MnP-type chromium(III) phosphide(0 1 0), 6.0 Å film by GGA-PBEsol (remark: doubtful) → WF 4.6 eV
cupric selenide(1 1 0) in F-43m, 3.8 Å film by PBE+D4 → specific surface energy 0.7 J/m2
beta-elemental tin in I4_1/amd by GGA-PBEsol → unit-cell parameter a 5.825 Å, lattice parameter c 3.167 Å, density ρ 7.337 g/cm³, mean nearest-neighbour (NN) spacing 3.018 Å, minimum atomic pair distance r_min 3.018 Å; vs observed: a = 5.83 Å (body-centred tetragonal, 298 K), density 7.3 g/cm³ (white tin, 293 K)
CsKS3 in Cmc2_1 by GGA-PBE → formation enthalpy -0.8 eV atom⁻¹
hexagonal Ag2O in P-3m1, Cd substituting for Ag, 1 in 18 by r²SCAN → DOS near EF (about ±0.4 eV) 0.490 states/eV per atom
Ru3CoNi2Al6 in P-3m1 by GGA-PBEsol → unit-cell parameter a 4.123 Å, lattice parameter c 10.08 Å
Li4PH(0 0 1) in I4_1/a, 12.1 Å film by HSE06@PBE → VBM depth below vacuum 3.8 eV
BaThBr6 in Pmma, La substituting for Th (LaTh), 1 in 4 by r²SCAN (remark: doubtful: it includes the strain energy of another functional's geometry) → substitution energy E_sub 1.2 eV
lithium aluminum disulfide(11-20) in P3m1, 7.5 Å film by PBEsol+D3 → calculated lowest direct bandgap 2.698 eV
La2YScO6 in Cm by GGA-PBEsol (remark: doubtful: it includes the strain energy of another functional's geometry) → formation enthalpy -3.5 eV atom⁻¹
shandite Co3InSnS2, Bi substituting for Sn (BiSn), 1 in 4 by PW91 → M_tot per cell 1 Bohr magnetons, maximum local spin moment 0.117 Bohr magnetons
NbMoAl10 in P312, neutral Al vacancy (VAl) (site 5 of 5), 36-atom cell by r²SCAN → DOS near EF (about ±0.4 eV) 0.467 states/eV per atom
K2Y2S3O in Pm by GGA-PBEsol → static dielectric constant κ 12
TaNbAs2O10 in Pm, neutral O vacancy (VO) (site 2 of 10), 28-atom cell by HSE → calculated widest DOS gap near the Fermi level EF 3.555 eV, calculated energy gap between occupied and unoccupied states 3.555 eV
magnesium monoxide, neutral O vacancy (VO), 32-atom cell by LAK → calculated widest DOS gap near the Fermi level EF 4.141 eV, calculated energy gap between occupied and unoccupied states 4.141 eV; vs observed: undoped MgO (Fm-3m): band gap 7.67 eV (ground-state structure, not zinc-blende; at Γ)
tetragonal zirconium oxide sulfide by PBE0@PBE → calculated widest DOS gap near the Fermi level EF 2.547 eV, calculated energy gap between occupied and unoccupied states 2.547 eV
TaW in Cmmm, (010) surface, 13.9 Å film by GGA-PBE → specific surface energy 2.7 J/m2
Sr2HfZrO6 in P4/mbm, neutral Zr-on-Hf antisite (ZrHf), 40-atom cell by HSE06@PBE → calculated widest DOS gap near the Fermi level EF 5.614 eV, calculated energy gap between occupied and unoccupied states 5.614 eV
Al2PCl in Pmn2_1, ultrathin sheet, 2 layers by PBE+D3(BJ) → cleavage energy Ecl 0.2 J/m2
Fe2Pd3Pt3 in Fmm2 by r²SCAN → net magnetization 1.1 μ_B/atom
ThCd3 in P6_3/mmc by r²SCAN → unit-cell parameter a 6.824 Å, lattice parameter c 4.928 Å, density ρ 9.514 g/cm³, mean nearest-neighbour (NN) spacing 3.112 Å, minimum atomic pair distance r_min 3.068 Å
Cd2SeTe in R3m, (11-20) surface, 8.9 Å film by GGA-PBE → EA 4.0 eV
BaZrPI(11-20) in R3m, 4.1 Å film by GGA-PBE → DOS near EF (about ±0.2 eV) 1.121 states/eV per atom
fluorite-type AuGa2 by PET-OMat-S (machine-learned potential) → formation enthalpy -0.2 eV atom⁻¹
MnP-type palladium monosilicide(0 1 0), 3.5 Å film by GGA-PBEsol → specific surface energy 1.6 J/m2
ReO3 in P6322, Ta substituting for Re, under +1.5% of biaxial strain in the (0001) plane, 1 in 6 by r²SCAN → DOS near EF (about ±0.4 eV) 0.246 states/eV per atom
InGaAl4N6 in Cm, neutral interstitial H (H_i), 36-atom cell by GGA-PBEsol → maximum atomic displacement in the host lattice 0.391 Å
KRbSeBr6 in I-4m2 by PBEsol+D3(BJ) → calculated energy gap 1.5 eV
Sn2GeZnO4 in Pm, ultrathin sheet, 2 layers by HSE06@PBE → calculated energy gap 1.9 eV
Bi2Te2Se, ultrathin sheet by GGA-PBEsol (remark: doubtful) → EA 4.9 eV
Ni3Zn2Al in P4/mmm, (101) surface, 8.0 Å film by GGA-PBE → DOS near EF (about ±0.2 eV) 0.524 states/eV per atom
Cd2SSe in P4/mmm by GGA-PBEsol → unit-cell parameter a 3.900 Å, lattice parameter c 5.519 Å